{"formula": "InLi₃O₂", "sg": "No. 67", "xc": "HSE06", "theoretical band gap [eV]": 0.00}
{"formula": "TlNaI₂", "sg": "No. 123", "xc": "RPBE", "remark": "without LO-TO splitting", "highest Γ-point phonon frequency [1/cm]": 91}